Computed values

Hg<sub>4</sub>S<sub>3</sub>Se (Cm)
functional: PET-OMat-S (machine-learned potential)
remark: without LO-TO splitting
top optical phonon: 255 cm-1

Ba2Mg3In (R-3m)
functional: SevenNet-0 (machine-learned potential)
lowest optical phonon at the zone centre (negative if imaginary): 30.30 cm⁻¹

TiSrBaSe<sub>4</sub> (P2<sub>1</sub>/m)
functional: PBEsol
volume: 29.0 Å³/atom

Hf2N2Se (P63/mmc), +1.5% biaxial strain in the (0001) plane
functional: PET-OMat-S (machine-learned potential)
remark: without LO-TO splitting
top optical phonon: 661 cm-1

AuRb<sub>2</sub>H<sub>5</sub> (I4mm)
functional: WC
remark: without LO-TO splitting
top optical phonon: 2049 cm-1

Cu<sub>2</sub>LuLaO<sub>2</sub>S<sub>2</sub> (P4mm)
functional: r2SCAN
volume: 15.7 Å³/atom

B19 VPt (Pmma)
functional: MS-B86bl
remark: doubtful: it includes the strain energy of another functional's geometry
energy of formation: -0.66 eV/atom

Zn<sub>2</sub>SrCl<sub>5</sub>F (Cm)
functional: PBEsol
mean electron mass: 0.56 m_e